amorphous InGaZnO4 of low density (5.24 g/cm³), O atom (bonded to 3 In; 3.52 Å from the defect) at interstitial H (charge -1; as H on metal; nearest metals In at 1.9 Å, In at 2.1 Å, Ga at 3.1 Å, Zn at 3.3 Å and Zn at 3.5 Å) / DFT-r2SCAN (remark: such values missed their lab check; a learned potential made the glass; usually not the lowest form at this charge) / ¹⁷O quadrupolar coupling constant C_Q 4.77 MHz / electric field gradient asymmetry parameter 0.71